Simulation summary

ωB97M-V without VV10//ωB97X-D3(BJ) gives gaseous Te(CF3)2 (name: bis(trifluoromethyl)tellurium) (remark: not checked against measurements) a mean static electronic polarisability of 10.5 Å^3.

ωB97M-V without VV10//ωB97X-D3(BJ) predicts that gaseous ZnMe(NEt2) (name: (diethylamido)(methyl)zinc) (remark: not checked against measurements) has a mean static electronic polarisability of 14.8 Å^3.

ωB97M-V without VV10//ωB97X-D3(BJ) gives gaseous GaH(OiPr) (name: hydrido(isopropoxo)gallium) (remark: not checked against measurements) a mean static electronic polarisability of 11.6 Å^3.

ωB97M-V without VV10//ωB97X-D3(BJ) predicts that gaseous XeF4 (name: xenon tetrafluoride) (remark: not checked against measurements) has a mean static electronic polarisability of 6.66 Å^3.

ωB97M-V without VV10//ωB97X-D3(BJ) predicts that gaseous AlMe2(NHMe) (name: dimethyl(methylamido)aluminium) (remark: not checked against measurements) has a mean static electronic polarisability of 11.1 Å^3.

ωB97M-V without VV10//ωB97X-D3(BJ) gives gaseous AlBr3(OMe2) (name: tribromo(dimethyl ether)aluminium) (remark: not checked against measurements) a mean static electronic polarisability of 17.4 Å^3.

ωB97M-V without VV10//ωB97X-D3(BJ) gives gaseous RuOBr4 (name: tetrabromooxoruthenium) (remark: not checked against measurements) a mean static electronic polarisability of 20.1 Å^3.

ωB97M-V without VV10//ωB97X-D3(BJ) gives gaseous AlH2(NiPr2) (name: (diisopropylamido)dihydridoaluminium) (remark: not checked against measurements) a mean static electronic polarisability of 16.7 Å^3.

ωB97M-V without VV10//ωB97X-D3(BJ) gives gaseous MoOBr3 (name: tribromooxomolybdenum) (remark: not checked against measurements) a mean static electronic polarisability of 16.6 Å^3.

ωB97M-V without VV10//ωB97X-D3(BJ) predicts that gaseous SiF(NH2)2 (name: diamidofluorosilicon) (remark: not checked against measurements) has a mean static electronic polarisability of 7.33 Å^3.

ωB97M-V without VV10//ωB97X-D3(BJ) predicts that gaseous TiCl4(NMe3) (name: tetrachloro(trimethylamine)titanium) (remark: not checked against measurements) has a mean static electronic polarisability of 21.1 Å^3.

ωB97M-V without VV10//ωB97X-D3(BJ) gives gaseous GeF4(OH2) (name: aquatetrafluorogermanium) (remark: not checked against measurements) a mean static electronic polarisability of 5.44 Å^3.